{"compound": "ordered WSe1.25Te0.75", "space_group": "P3m1", "method": "HSE06@PBE", "calculated electronic band gap [eV]": 1.03}
{"compound": "AlBiSc2O6", "space_group": "R3", "system": "lattice fixed to that of Sc2BiFeO6", "method": "PBEsol", "calculated electronic band gap [eV]": 2.97}